Calculated properties

Task: estimate the r²SCAN result for tetragonal W2CoRh (space group I4/mmm, tetragonal).
Answer: shortest Co–Rh distance 2.69 Å and W–W nearest-neighbor distance 2.69 Å

Q: What does r²SCAN give for Ti4WAl3 (space group P4/mmm)?
A: The Ti 3d orbital occupancy per atom is 3.0, the titanium 3d band centre (filled states only, Fermi level at zero) is -1.93 eV, the W 5d orbital occupancy per atom is 5.2, the tungsten 5d band centre (filled states only, Fermi level at zero) is -2.12 eV, the Al 3p orbital occupancy per atom is 2.5 and the aluminum 3p band centre (filled states only, Fermi level at zero) is -3.14 eV.

Q: What does r2SCAN+rVV10 give for monoclinic BiTeSe4 (space group P2/m, monoclinic)?
A: The stiffness coefficient c44 is 12.1 GPa, the stiffness coefficient c55 is 8.0 GPa, the stiffness coefficient c66 is 13.3 GPa, the stiffness coefficient c15 is 0.7 GPa, the stiffness coefficient c25 is -7.5 GPa and the stiffness coefficient c35 is -6.8 GPa.

Q: What does HSE06 give for monoclinic RbBiMnTe3 (space group P21/m, monoclinic)?
A: The computed bandgap energy is 1.96 eV.

Task: estimate the r²SCAN result for monoclinic Sr2CoGa6 (space group C2/m, monoclinic).
Answer: stiffness coefficient c11 51.4 GPa, stiffness coefficient c12 17.2 GPa, stiffness coefficient c13 36.7 GPa, stiffness coefficient c22 112 GPa, stiffness coefficient c23 46.6 GPa and stiffness coefficient c33 81.0 GPa

Task: estimate the r2SCAN+U+rVV10 result for rhombohedral Mn3VI8 (space group R-3m, rhombohedral).
Answer: energy offset ΔE to the next same-spin valence band 0.00 eV

Q: What does r²SCAN give for K2Ga2Sn (space group I4/mmm)?
A: The g(E_F) is 0.25 per eV per atom.

Q: What does r²SCAN give for tetragonal La2O2Te (lanthanum oxytelluride) (space group I4/mmm, tetragonal)?
A: The Te 5s orbital occupancy per atom is 1.7, the DOS-weighted average of E − E_VBM over occupied Te 5s states is -9.89 eV, the Te 5p orbital occupancy per atom is 4.7 and the DOS-weighted average of E − E_VBM over occupied Te 5p states is -1.40 eV.